With r2SCAN+rVV10//rev-vdW-DF2, we obtain for the reaction dmpd* → CH3C(CH)CHC(CH2)CH3* + H* on Ru(10-15) (dmpd: 2,4-dimethylpentadienyl) (remark: the same calculation in rev-vdW-DF2 missed its lab check) an activation energy (Ea) relative to the adsorbed reactant state of 0.82 eV.
Calculations on the etch step *ZnCl + HCl(g) → *ZnCl-Cl + H (on 1 O) (HCl splitting its H-Cl bond; once the site has reacted with 1 HCl) on unpassivated surface of amorphous InGaZnO4 (at a site with one Zn that starts bonded to O at 1.96, O at 1.97, O at 2.05 and Cl at 2.30 Å, 1.16 nm² cell) with r2SCAN+rVV10 (remark: one patch of a glass that a learned potential made; the reference surface relaxed to a lower form) yield an outward dipole moment of the cell with the products adsorbed, relative to the unreacted surface of -0.11 e Å.
Calculations on the reaction CH3CO(g) + e⁻ → CO(g) + CH3⁺(g) + 2e⁻ (parent molecule: acetyl radical) with B2GP-PLYP-D3(BJ)//ωB97X-D3(BJ) (remark: not checked against measurements) yield an Eth (thermochemical, 0 K) of 10.24 eV.
With LAK on r2SCAN geometries, we obtain for an O atom (bonded to 1 In, 1 Ga and 2 Zn; 2.99 Å from the defect) at an O vacancy holding two H (charge 0; as two H on metals; the missing O was bonded to 1 Ga and 2 Zn; nearest metals Zn at 1.8 Å, Zn at 1.9 Å, Ga at 2.4 Å, Zn at 3.3 Å and Ga at 3.3 Å) in amorphous oxide with a metal composition of In:Ga:Zn = 1:1:4 (remark: such values missed their lab check; a learned potential made the glass) a C_Q (e²qQ/h) of ¹⁷O of -2.38 MHz.
With r2SCAN+rVV10, we obtain for initially bare wurtzite ZnO(10-10), after adsorbing 17.9 H per nm² (1.34 nm² cell) (remark: a rebuilt layer, which a real surface needn't reach) an average Bader charge, before surface modification, on surface Zn atoms that receive 1 added H of 1.27 e, a q_Zn from Bader analysis, averaged over surface Zn with 1 bonded added H, after modification of 1.18 e, an initial mean bond distance to back-bonded O neighbours, intact bonds, for surface Zn that takes up 1 added H of 1.938 Å and a mean d(Zn–O) of intact back bonds, post-modification, surface Zn with 1 added H of 1.979 Å.
Calculations on an O vacancy near the interface of Al2O3 on cation-terminated In0.5Ga0.5As(001) (5.8 Å into the amorphous Al2O3 from interface 1, the upper cation-terminated (001) face of In0.5Ga0.5As against Al2O3, total charge +2, reaction: H in the O vacancy + H on a nearby anion → the vacancy + H2) with r2SCAN + harmonic transition-state theory (remark: one path at one site in one model; only H's modes are counted, with one too many at the saddle; no tunnelling; not checked against measurements) yield a kH/kD for the forward reaction at 125 °C of 1.2 and a kH/kD for the forward reaction at 400 °C of 1.0.
Calculations on the reaction CH3CH2CHC* → CH3CHCHC* + H* on Si-terminated TiSi(210) (axes b < c < a) with harmonic transition-state theory on RPBE//rev-vdW-DF2 yield a log10 of the forward rate constant in s⁻¹ at 200 °C of 8.8, a log10 of the forward rate constant in s⁻¹ at 300 °C of 9.5, a log10 of the forward rate constant in s⁻¹ at 400 °C of 9.9 and a log10 of the reverse reaction rate per site in s⁻¹ at unit coverages and 300 °C of 9.6.
With ωB97M-V//PBE0-D3(BJ), we obtain for gaseous TiI a ground-state spin multiplicity of 4.
With HSE06, we obtain for a Ga atom (bonded to 4 N at 1.89 to 2.32 Å and 1 H at 1.94 Å; bonded to the added H; 6.0 Å into the Al0.25Ga0.75N from the interface at the Ga face (0001) of GaN) at interstitial H (charge +1; 4.9 Å into the Al0.25Ga0.75N from the interface at the N face (000-1) of GaN) in a stack of Al0.25Ga0.75N coherently grown on (0001)-oriented GaN (remark: one small model of the interface; the alloy is an ordered stand-in) a ground-state intrinsic atomic orbital (IAO) charge on the gallium atom of 0.85 e.
Calculations on the gas-phase dissociative electron attachment e⁻ + IrCl2Br → IrCl2 + Br⁻ with ωB97M-V//ωB97X-D3(BJ) (remark: not checked against measurements) yield an Eth (thermochemical, 0 K) of -1.42 eV.
Calculations on a substitutional H on an O site in amorphous gallium zinc oxide (Ga/Zn = 1/5) (charge 0, with H bonded to Zn at 1.64 Å, Zn at 2.25 Å, and 2.83 Å from the nearest O) with r²SCAN (remark: a learned potential made the glass) yield a Bader charge of H of -0.42 e.
With r2SCAN-D4//ωB97X-D3(BJ), we obtain for the gas-phase dissociative ionization e⁻ + SiMe2(NHMe) → SiMe2⁺ + NHMe + 2 e⁻ (remark: not checked against measurements) an Eth (thermochemical, 0 K) of 10.74 eV.
With HSE06 ΔSCF on r2SCAN+rVV10 geometries, we obtain for a C atom (bonded to 3 H and Ga; one of 3 alike) of intact adsorbed GaMe3 on surface-hydroxylated (0001) α-Al2O3 (areal density of bridging OH = 15.3 nm⁻²) (coverage 0.73 per nm²) (remark: not checked against measurements) a C 1s XPS chemical shift vs. gas-phase Ga(CH3)3 (C bonded to 3 H and Ga) of -1.59 eV.
Calculations on the gas-phase dissociation YCl3(NCMe) → YCl2(NCMe) + Cl (NCMe: acetonitrile) with r2SCAN-D4//ωB97X-D3(BJ) (remark: not checked against measurements) yield a bond dissociation energy (BDE) at 0 K of 5.02 eV.
With rev-vdW-DF2//r2SCAN+rVV10, we obtain for the removal of one surface atom as AlH3(g) on initially bare RuAl(110), after adsorbing 16.0 H per nm² (1.00 nm² cell) (remark: not checked against measurements; an upper bound; r2SCAN+rVV10's magnetism here may be an artefact) an E_rem, lowest value among the sites found, any ligands sourced from the surface of 6.20 eV.
Calculations on S substituting for Mo at the (211) twin boundary in C11b MoSi2 (substituting for Mo 0.8 Å from the boundary plane, one solute atom per 0.85 nm²) with r²SCAN (remark: not checked against measurements; the solute relaxes over 1 Å off that site) yield an energy of the segregated solute minus that of the solute on a substitutional site in bulk MoSi2 of -2.40 eV.